Computed values

Formula; Space group; System; Theory; Remark; Result
hexagonal Nd5GaBi3; P63/mcm, hexagonal; (10-10) surface; RPBE; on (10−10), next to Nd; "DFT-RPBE CO2 dissociation barrier relative to the adsorbed molecule 0.65 eV; RPBE dissociative adsorption energy of CO2 (adjacent fragments) -1.74 eV; CO2 dissociation TS energy (RPBE) -0.51 eV"
tetragonal ThGa2; I41/amd, tetragonal; (112) surface; RPBE; on (112), C next to Ga, O to Th; "DFT-RPBE CO2 dissociation barrier relative to the adsorbed molecule 0.94 eV; RPBE dissociative adsorption energy of CO2 (adjacent fragments) -0.94 eV; CO2 dissociation TS energy (RPBE) -0.32 eV"
CrNb3S6; P6322; (0001) surface; RPBE; on (0001), next to Cr; "DFT-RPBE CO2 dissociation barrier relative to the adsorbed molecule 0.75 eV; Ea(CO2(g) dissociative adsorption, RPBE) 0.506 eV; RPBE dissociative adsorption energy of CO2 (adjacent fragments) -0.10 eV; CO2 dissociation TS energy (RPBE) 0.51 eV"
CoNb3S6; P6322; (0001) surface; RPBE; on (0001), next to Co; "DFT-RPBE CO2 dissociation barrier relative to the adsorbed molecule 1.90 eV; Ea(CO2(g) dissociative adsorption, RPBE) 1.75 eV; RPBE dissociative adsorption energy of CO2 (adjacent fragments) 1.53 eV; CO2 dissociation TS energy (RPBE) 1.75 eV"
chalcopyrite LiInTe2; I-42d; (110) surface; RPBE; on (110), C nearest to In, O to Li and Te; "DFT-RPBE CO2 dissociation barrier relative to the adsorbed molecule 2.70 eV; Ea(CO2(g) dissociative adsorption, RPBE) 2.537 eV; RPBE dissociative adsorption energy of CO2 (adjacent fragments) 1.80 eV; CO2 dissociation TS energy (RPBE) 2.54 eV"
tetragonal ErAu2; I4/mmm, tetragonal; (110) surface; RPBE; on (110), next to Er; "DFT-RPBE CO2 dissociation barrier relative to the adsorbed molecule 1.52 eV; Ea(CO2(g) dissociative adsorption, RPBE) 1.04 eV; CO2 dissociation TS energy (RPBE) 1.04 eV"
tetragonal BaPtSn3; I4mm, tetragonal; (112) surface; RPBE; on the Pt side of (112), C next to Pt, O to Ba and Sn; "DFT-RPBE CO2 dissociation barrier relative to the adsorbed molecule 1.29 eV; Ea(CO2(g) dissociative adsorption, RPBE) 1.147 eV; RPBE dissociative adsorption energy of CO2 (adjacent fragments) 0.09 eV; CO2 dissociation TS energy (RPBE) 1.15 eV"